Simulation summary

1. wurtzite Al0.75Sc0.25N with Ga on 50% of the cation sites, stress-free, one quasi-random Ga24Sc12Al12N48 cell, lowest unconstrained path found for polarization reversal in 48 formula units: HSE06 on r²SCAN+rVV10 geometries computed band gap (at the transition state) 3.7 eV
2. an antiparallel bilayer of ZrSe2 in AbC AcB stacking, under a vertical pressure of 2 GPa, sites lettered from the bottom, anions in capitals: rev-vdW-DF2 with spin-orbit coupling (remark: not checked against measurements) computed band gap 0.2 eV
3. anatase TiO₂ co-doped with 2 Ga and 1 Mo on Ti sites per 16 formula units, lowest-energy configuration found, relaxed to zero stress, space group P-4m2: HSE06 on r²SCAN+rVV10 geometries (remark: not checked against measurements) computed band gap 3.8 eV
4. rutile TiO2 with 3 Ga for Ti and 3 Ta for Ti in 8 formula units, one quasi-random cell, stress-free, space group Imm2: PBEsol (remark: not checked against measurements; its symmetry isn't settled) computed band gap 2.1 eV